First-principles data

Q: What does r2SCAN give for Sn₆ScLa (space group P4/mmm, No. 123)?
A: The interband part of Im ε(ω) at a photon energy of 3 eV is 13 and the interband part of Im ε(ω) at a photon energy of 5 eV is 6.4.

Task: estimate the r²SCAN+rVV10 result for GaCuI₃Cl (space group P1, No. 1).
Answer: E_above_hull 14 meV/atom, cohesion energy 2.75 eV atom⁻¹, density 4.60 g cm⁻³ and E_form (SOC) -0.603 eV atom⁻¹

Task: estimate the r2SCAN result for ZrHf₂U₃N₆ (space group C2/m, No. 12).
Answer: DOS at E_F 0.35 per eV per atom

Task: estimate the r2SCAN result for NbBiSr₂O₆ (space group Pn-3, No. 201).
Answer: modulus of the niobium nuclear quadrupole coupling e²Qq/h 2.95 MHz, frequency of the uppermost Nb NQR line 0.491 MHz, principal EFG component V_zz at the O site 2.18 ×10²¹ V/m², EFG asymmetry parameter η at the O site 0.94, modulus of the oxygen nuclear quadrupole coupling e²Qq/h 1.35 MHz and frequency of the uppermost O NQR line 0.360 MHz

Q: What does r²SCAN+rVV10 give for CeLaK₂S₄ (space group P2/m, No. 10)?
A: The net magnetization is 0.051 T.

Q: What does r2SCAN give for CuZrSc₂ (space group P4/mmm, No. 123) (remark: metallic, and in good metals electrons carry most of the heat)?
A: The ratio of bulk to shear moduli (K/G) is 1.99, the P-wave velocity V_P is 5.18 km/s, the shear wave velocity is 2.84 km/s, the average acoustic velocity is 3.16 km/s, the θ_D is 345 K and the glass limit of κ_lat is 0.81 W/m-K.

Q: What does r2SCAN give for Be₂MgSrH₈ (space group P-3, No. 147)?
A: The average Bader volume per Sr atom is 18.2 Å3, the average Bader volume per Mg atom is 5.8 Å3, the average Bader volume per Be atom is 2.1 Å3 and the average Bader volume per H atom is 11.6 Å3.

Task: estimate the r²SCAN+rVV10 shifted to the HSE06 gap result for H₂BrI (space group Cm, No. 8).
Answer: RI at 589 nm (along b) 1.67, principal index of refraction at λ = 589 nm with vibration direction 16° from c 1.91 and refractive index at 589 nm for light polarized at 17° to a 1.93

Task: estimate the r2SCAN result for RhMn₃Ti₄ (space group Pmmm, No. 47).
Answer: net magnetization 0.16 T and P(E_F) -73 %

Q: What does r2SCAN give for C15 Ir₂Th?
A: The volume-normalised absorption cross-section of a small spherical particle in water over 400–700 nm is 11 μm²/μm³ and the volume-normalised absorption cross-section of a small spherical particle in water over 700–1350 nm is 3.4 μm²/μm³.

Q: What does r2SCAN give for Ir₂GeAs (space group Pmc2₁, No. 26)?
A: The density of states at the Fermi energy including spin-orbit interaction is 0.17 per eV per atom.

Q: What does r²SCAN+U shifted to the HSE06 gap give for VGaZnO₄ (space group C2/m, No. 12)?
A: The static index of refraction (electronic only) is 1.99, the electronic contribution to the dielectric constant is 3.94, the real part of the complex refractive index at 589 nm is 2.04, the long-wavelength birefringence is 0.110, the double refraction for 589 nm light is 0.167 and the Abbe value is 15.

Q: What does r2SCAN give for MgY₂ (space group P4/mmm, No. 123)?
A: The lightness in the CIE L*a*b* color space is 75, the color coordinate a* is 0.00, the yellowness (b*) is -6 and the C* (CIELAB color) is 6.

Task: estimate the r2SCAN result for NiCoTi₂ (space group P4/mmm, No. 123).
Answer: ρλ along the worst axis 15.7 ×10⁻¹⁶ Ω m²

Q: What does r²SCAN shifted to the HSE06 gap give for WSr₂BaN₄ (space group Pmn2₁, No. 31)?
A: The photon energy at which the direct absorption coefficient reaches 1 μm⁻¹ is 3.52 eV, the calculated absorption onset relative to the band gap is 0.42 eV, the photon energy at which the direct absorption coefficient reaches 10 μm⁻¹ is 3.76 eV, the α_dir(589 nm) is 0.00 per μm and the η_max of an ideal 0.5 μm thick solar cell (direct transitions only) is 1.5 %.

Q: What does r²SCAN+rVV10 give for Cs2Rb2BeSb2 (space group R-3m)?
A: The Sb 5p orbital occupancy per atom is 4.4 and the barycentre of the filled part of the Sb 5p band referenced to the valence band edge E_v is -0.70 eV.